First-principles data

rev-vdW-DF2 gives an ordered monolayer of the sulfonic acid C6H6O3S (R-SO3H → RSO3* + ½ H2, R = phenyl) on clean Ru(0001) (3.97 molecules/nm², 2 per cell) (remark: this kind of calculation missed its lab check; such tilts were far too large) a mean chain tilt from the substrate normal of 1 degrees.